Computed values

monoclinic Mg4Hg3CdS2Se6 in Cm, No. 8, under uniaxial strain of +1% in the [010] direction | HSE06 | calculated smallest direct gap: 1.172 eV | strain energy per atom: 0.379 meV atom⁻¹ | axial stress under uniaxial loading (tensile positive): 0.468 GPa
tetragonal WZr4 in I4/m, No. 87 | EAM (force field) (remark: without LO-TO splitting) | highest-frequency Γ mode without LO–TO splitting: 207 cm-1
monoclinic Mo2BaO5 in C2/m, No. 12 | r2SCAN | average distance from the Mo site to the atoms in its nearest-neighbour shell: 2.029 angstrom
tetragonal NiIr3 in P4/mmm, No. 123 | r2SCAN | electronic density of states near the Fermi level (within about 0.2 eV): 1.024 states/eV per atom | mean Fermi velocity ⟨v_F⟩: 4.489 10⁵ m/s
orthorhombic In2Sc3LuF14 in Imm2, No. 44 | PBEsol | heat of formation: -3.48 eV/atom
trigonal Be4Cd2Se3Te3 in P3m1, No. 156 | MS2 | calculated band-gap energy: 0.82 eV
monoclinic SnIrS4 in P2/m, No. 10 | HSE06+D3(BJ) | calculated band-gap energy: 0.00 eV
GeTe3 in P21/m | LDA (remark: doubtful: it includes the strain energy of another functional's geometry) | heat of formation: 0.03 eV/atom
rhombohedral Zn3BeTeS3 in R3m, No. 160 | r2SCAN | threshold energy for strong absorption (10 per micrometer): 3.720 eV | reflectivity at 589 nm: 20.67 % | RI at 589 nm: 2.667 | k (589 nm): 0.041 | RI at 193 nm: 2.632 | k (193 nm): 2.515
monoclinic C12H12S4 in P21/c, No. 14, at 6 GPa | r2SCAN+D3(BJ) | lowest optical phonon frequency at Γ (imaginary shown as negative): 37.76 cm-1
trigonal iron thiogallate, FM | HSE06 | magnetization M: 0.57 μB/atom
monoclinic PbZrBa2O6 in C2/m, No. 12 | r2SCAN | volume per atom: 15.3 A^3/atom